A (100)-oriented surface of bismuth tantalum telluride BiTaTe<sub>4</sub> (Pmn2<sub>1</sub>, No. 31) (3.9 Å film) was studied in PBEsol, where its surface energy per unit area equals 0.22 J/m².

Within r2SCAN, a neutral In vacancy in InGa2AlAs4 (P-4m2) (64-atom cell) is found to have an average outward displacement of the defect's nearest neighbors of -0.329 angstrom and a maximum host-atom displacement of 0.369 angstrom.